Calculated properties

## AlInPO5 in P1
DFT (PBEsol) results
ΔH_mix relative to In2PO5 (P-1) and Al2PO5 (P-1): -24.08 meV per atom

## AlIn3P2O10 in P1
DFT (PBE) results
remark: doubtful: it includes the strain energy of another functional's geometry
ΔH_mix relative to In2PO5 (P-1) and Al2PO5 (P-1): 14.50 meV per atom